Computed values

Compound, Space group, Case, Theory, Remark, Conduction-band effective mass [mₑ]
Ca3SnI8, "P3m1, trigonal", +0.5% (0001) biaxial strain, rev-vdW-DF2, -, 0.41
ordered MoSe1.75S0.25, -, "nanosheet, ε_biax = +2% in plane", PBEsol, -, 0.46
B2NP, Amm2, at 2 GPa, r²SCAN+D3(BJ), -, 0.42
K3CrF6, "Fm-3m, cubic", -, PBEsol, doubtful, 2.60
ZrSn3S4Se4, "P3m1, trigonal", +1.2% (0001) biaxial strain, PBE+D3(BJ), doubtful: the gap is so narrow that the bands may be inverted, 0.49
SnSiC2, P63mc, -1.5% uniaxial strain along [11-20], LDA, -, 0.36
In2AlGaS6, "P1, triclinic", -, PBEsol, -, 0.24
MgCd3Zn4O8, "Pm, monoclinic", under uniaxial strain of +0.75% in the [001] direction, PBEsol, doubtful: the gap is so narrow that the bands may be inverted, 0.09
Cd4Te3Se, P-43m, on the lattice of Hg4Te3Se, revTPSS, -, 0.07
HfSnGe2O8, Cmm2, +1.2% biaxial strain in the (010) plane, PBEsol, -, 0.26
InAlO3, "P63/mmc, hexagonal", -, r2SCAN, -, 0.29
Hf2ZrTiO8, "Cm, monoclinic", -1% (010) biaxial strain, r2SCAN, -, 1.11
rutile-type CaBr2, "P42/mnm, tetragonal", "uniaxial ε_[110] = +2%, ε_⊥ = 0", PBE, -, 0.47
MgTiO3, R-3, on the lattice of MnTiO3, RPBE, doubtful, 3.62
CaGeMoO6, "P312, trigonal", -, r2SCAN, -, 0.84
CdB2ZrO6, "R-3, rhombohedral", +2% (0001) biaxial strain, PBE, -, 0.64